First-principles data

AlN in the flat-layer P6_3/mmc-type hexagonal structure (planarity imposed), with Mg on 16.7% and Ta on 8.33% of cation sites (0% biaxial strain relative to the wurtzite phase's (0001) plane, one Al36Mg8Ta4N48 SQS cell) was studied in HSE06 on r²SCAN+rVV10 geometries (remark: this method missed its lab check), where its calculated band-gap energy (counting any defect levels) equals 1.5 eV.
Hf0.5Zr0.5O2 with the monoclinic P21/c structure, Y acceptors on 6.25% of the cation sublattice, O-site vacancies (1.56%) providing charge compensation (in-plane lattice fixed to the polar phase's (001) plane at -2% biaxial strain, most stable orientation of this phase, one Hf15Zr15Y2O63 special quasirandom structure) was studied in LDA (remark: not checked against measurements), where its calculated band-gap energy (counting any defect levels) equals 3.6 eV.
polar orthorhombic (Pca21) HfO2 with Ba on 3.12% of the cation sites and compensating vacancies on 1.56% of the O sites ((001) film at +1% biaxial strain, one quasi-random Hf31BaO63 cell) was studied in r²SCAN+rVV10 (remark: not checked against measurements), where its calculated band-gap energy (counting any defect levels) equals 4.4 eV.
antipolar orthorhombic Hf0.5Zr0.5O2 (space group Pbca) in which aluminum and gallium substitute for 6.25% and 6.25% of the cations, respectively, and 3.12% of the oxygen sites are left empty to compensate (zero stress, one Hf14Zr14Al2Ga2O62 special quasirandom structure (SQS)) was studied in r2SCAN (remark: not checked against measurements), where its calculated band-gap energy (counting any defect levels) equals 4.3 eV.
Within HSE06 on r²SCAN+rVV10 geometries, TiO2 (rutile) (P21/c film, (101) orientation, in-plane lattice interpolated 25% from unstrained toward RuO2) (remark: not checked against measurements) is found to have a calculated band-gap energy of 3.4 eV.
Within HSE06 on r²SCAN+rVV10 geometries, P/N co-substituted anatase TiO2 with 1 P on the Ti sublattice and 1 N on the O sublattice per 8 f.u. (most stable configuration found, fully relaxed cell, P1 symmetry) (remark: not checked against measurements) is found to have a calculated band-gap energy of 3.5 eV.
Within HSE06 on r²SCAN+rVV10 geometries, wurtzite Al0.67Sc0.33N with Hf on 6.25% of the cation sites and compensating vacancies on 2.08% of the cation sites (stress-free, one quasi-random Al28Sc16Hf3N48 cell, lowest unconstrained path found for polarization reversal in 48 formula units) is found to have a calculated band-gap energy (at the transition state) of 2.7 eV.
antipolar orthorhombic (Pbca) HfO2 with Ca on 6.25% of the cation sites and Mo on 6.25% of the cation sites (stress-free, one quasi-random Hf28Ca2Mo2O64 cell) was studied in HSE06 on r²SCAN+rVV10 geometries (remark: not checked against measurements), where its calculated band-gap energy (counting any defect levels) equals 3.1 eV.
the AbC BcA stacking configuration of parallel bilayer PtS2 (stacking listed bottom to top, anions in uppercase) was studied in rev-vdW-DF2 (remark: not checked against measurements), where its calculated band-gap energy equals 1.2 eV.
a (001) superlattice composed of the perovskites SrTiO3 and CaHfO3 (Pc phase at zero stress, repeating sequence of 1 and 1 cation layers) was studied in DD-PBE0 on r²SCAN+rVV10 geometries (remark: not checked against measurements), where its calculated band-gap energy equals 4.6 eV.
Within PBEsol, ZrO2 (Pca2₁) ((011)-oriented film, 0% biaxial strain) (remark: not checked against measurements) is found to have a calculated band-gap energy of 3.9 eV.
charge-compensated Ca-doped tetragonal Hf0.5Zr0.5O2 (P42/nmc) with Ca on 3.12% of cation sites and vacancies on 1.56% of O sites (in-plane lattice fixed to the polar phase's (111) plane at -1% biaxial strain, most stable orientation of this phase, one Zr16Hf15CaO63 special quasirandom structure) was studied in r²SCAN+rVV10 (remark: not checked against measurements; the tetragonal cell is distorted, and is tetragonal only on average), where its calculated band-gap energy (counting any defect levels) equals 4.5 eV.
Within HSE06 on r²SCAN+rVV10 geometries, zinc blende AlN with Mg on 12.5% of the cation sites and Mo on 4.17% of the cation sites (stress-free, one quasi-random Al40Mg6Mo2N48 cell) (remark: this method missed its lab check) is found to have a calculated band-gap energy (counting any defect levels) of 1.5 eV.
charge-compensated Mn-doped tetragonal Hf0.5Zr0.5O2 (P42/nmc) with Mn on 3.12% of cation sites and vacancies on 1.56% of O sites (zero stress, one Zr16Hf15MnO63 special quasirandom structure (SQS)) was studied in r2SCAN (remark: not checked against measurements), where its calculated band-gap energy (counting any defect levels) equals 2.8 eV.
Be+Hf co-substituted AlN in the zinc blende structure (cation site fractions: Be 16.7%, Hf 16.7%) (zero stress, one Al32Be8Hf8N48 special quasirandom structure (SQS)) was studied in r²SCAN+rVV10 (remark: the same calculation in HSE06 missed its lab check), where its calculated band-gap energy (counting any defect levels) equals 2.8 eV.
Within r²SCAN+rVV10, the 180° domain wall on the (10-10) plane in wurtzite GaP (IDB*-type zigzag inversion domain boundary) (remark: not checked against measurements; small changes of the gap are unreliable) is found to have a calculated band-gap energy (of a single domain, on the supercell's k-mesh) of 1.7 eV, a calculated band-gap energy (with the walls, on the supercell's k-mesh) of 1.7 eV, an upward shift of the valence band top from its single-domain position of -0.03 eV and an Ec − Ec(single domain) of -0.03 eV.